Simulation summary

At the optB86b-vdW level, TaWN2 (Pmm2) shows a density of states within about 0.4 eV of the Fermi level of 0.395 states/eV per atom.
At the LDA level, the point defect F_O (site 1 of 4) in WTiRu2O8 (Cmm2) (6.25% F substitution) (remark: doubtful: the average over energy may be far from the value at the Fermi level itself, and can even change the other way) shows a density of states within about 0.4 eV of the Fermi level of 0.368 states/eV per atom.
Experimentally, Co (P63/mmc) has an ordered moment of 1.72 μB (for Co, 0 K, neutron diffraction). According to r2SCAN, hcp cobalt (P6_3/mmc) has a density of states within about 0.4 eV of the Fermi level of 0.797 states/eV per atom, a spin polarisation near the Fermi level of -66.60 % and a largest spin moment on one atom of 1.828 μB.
According to LDA, the point defect Ge_P in CdZnPF (P-6m2) (1-in-8 replacement) has a density of states within about 0.4 eV of the Fermi level of 0.136 states/eV per atom.
At the PBE level, zinc blende SnGe shows a density of states within about 0.4 eV of the Fermi level of 0.078 states/eV per atom and an energy of mixing from Ge and Sn in the Fd-3m structure of 28.43 meV/atom.
At the PBEsol level, the point defect Va_C[0] (site 1 of 2) in Si2CGe (R3m) (simulation box of 32 atoms) (remark: doubtful: the average over energy may be far from the value at the Fermi level itself, and can even change the other way) shows a density of states within about 0.4 eV of the Fermi level of 0.201 states/eV per atom.
According to rev-vdW-DF2, CdMg4SeTe4 (R-3m) has a density of states within about 0.4 eV of the Fermi level of 0.212 states/eV per atom.
According to r2SCAN+rVV10, Sn3SiGe4 (P-43m) has a density of states within about 0.4 eV of the Fermi level of 0.026 states/eV per atom.
According to PBEsol, In substituting for Au in β-Ti3Au (Pm-3n) (1 in 8) has a density of states within about 0.4 eV of the Fermi level of 1.052 states/eV per atom.
According to WC, In substituting for Si in beta-tin Si (I41/amd) (6.25% In) (remark: doubtful) has a density of states within about 0.4 eV of the Fermi level of 0.335 states/eV per atom.
At the PBE level, the point defect Sn_Ti in HfTiCO (R3m) (1-in-7 replacement) shows a density of states within about 0.4 eV of the Fermi level of 0.326 states/eV per atom.
At the PBE level, the point defect Va_N[0] (6-fold site) in Ti2SnN3Br (P4/mmm) (simulation box of 28 atoms) shows a density of states within about 0.4 eV of the Fermi level of 0.475 states/eV per atom.